First-principles data

crystal; symmetry; system; theory; remark; magnetic moment per atom [μB/atom]
Cu2ErSi2; #139; -; r²SCAN; -; 0.53
NaFeGe2O6; C2/c; (110) surface, 13.1 Å film; HSE06; not the ground state; 0.50
Co2ZnAl3; P4/mmm; (110) surface, 6.1 Å film; r²SCAN; -; 0.34
Zn2Co5Fe; #139; -; r²SCAN; -; 1.34
Al3FeMn2; #123; (110) slab, slab thickness = 4.0 Å; PBEsol+SOC; -; 1.31
MoBr2Cl2; C2/m; -; MS2; -; 0.20
FeReP; -; (010)-oriented film, thickness ≈ 8 Å; PBEsol; -; 0.27
CoFeMn2; #160; (11-20) slab, slab thickness = 7.3 Å; r²SCAN; -; 3.14